DFT results

r²SCAN gives an O vacancy with added N near the interface of monoclinic HfO2(001) on amorphous SiO2 (1.5 Å into the monoclinic HfO2 from interface 1) (remark: one site in one model; includes a wider rearrangement of the stack; not checked against measurements) a dissociation energy for release of a free N atom, defect charge q = +1 in both initial and final states of 4.16 eV.
HSE gives a vacancy on an O site with N incorporated, near the interface of Al2O3 on 4H-SiC(0001) (0.8 Å into the amorphous Al2O3 from interface 1, the Si face, (0001), of 4H-SiC against Al2O3) (remark: one site in one model; not checked against measurements) a dissociation energy for release of a free N atom, defect charge q = +1 in both initial and final states of 4.08 eV.